According to r2SCAN, triclinic AgSF (#2) has an absorption of a small sphere in water (400 to 700 nm) of 36 μm²/μm³ and an absorption of a small sphere in water (700 to 1350 nm) of 6.1 μm²/μm³.
According to r2SCAN, orthorhombic EuPdTl2 (#63) has an absorption of a small sphere in water (400 to 700 nm) of 18 μm²/μm³ and an absorption of a small sphere in water (700 to 1350 nm) of 5.6 μm²/μm³.
According to r2SCAN, orthorhombic MgIn3Sn2 (#65) has an absorption of a small sphere in water (400 to 700 nm) of 4.5 μm²/μm³ and an absorption of a small sphere in water (700 to 1350 nm) of 1.2 μm²/μm³.
According to r2SCAN, tetragonal La4ZrN5 (#79) has an absorption of a small sphere in water (400 to 700 nm) of 6.8 μm²/μm³ and an absorption of a small sphere in water (700 to 1350 nm) of 13 μm²/μm³.
According to r2SCAN, tetragonal SrYPt4Si4 (#99) has an absorption of a small sphere in water (400 to 700 nm) of 26 μm²/μm³ and an absorption of a small sphere in water (700 to 1350 nm) of 5.7 μm²/μm³.
At the r2SCAN level, rhombohedral FeCuZn2 (#166) shows an absorption of a small sphere in water (400 to 700 nm) of 16 μm²/μm³ and an absorption of a small sphere in water (700 to 1350 nm) of 3.4 μm²/μm³.
At the r2SCAN level, Mg6AuSn2 (Immm) shows an absorption of a small sphere in water (400 to 700 nm) of 12 μm²/μm³ and an absorption of a small sphere in water (700 to 1350 nm) of 10 μm²/μm³.
According to r2SCAN, tetragonal MgV2Ni9 (#123) has an absorption of a small sphere in water (400 to 700 nm) of 8.8 μm²/μm³ and an absorption of a small sphere in water (700 to 1350 nm) of 2.1 μm²/μm³.
At the r2SCAN level, MgMnPt2 (I4/mmm) shows an absorption of a small sphere in water (400 to 700 nm) of 14 μm²/μm³ and an absorption of a small sphere in water (700 to 1350 nm) of 3.8 μm²/μm³.
According to r2SCAN, orthorhombic Y3NiRu (#59) has an absorption of a small sphere in water (400 to 700 nm) of 15 μm²/μm³ and an absorption of a small sphere in water (700 to 1350 nm) of 4.8 μm²/μm³.
According to r2SCAN, monoclinic Ca2Pd6Te (#12) has an absorption of a small sphere in water (400 to 700 nm) of 21 μm²/μm³ and an absorption of a small sphere in water (700 to 1350 nm) of 6.7 μm²/μm³.
At the r2SCAN level, PdZn2Al (P63/mmc) shows an absorption of a small sphere in water (400 to 700 nm) of 14 μm²/μm³ and an absorption of a small sphere in water (700 to 1350 nm) of 6.4 μm²/μm³.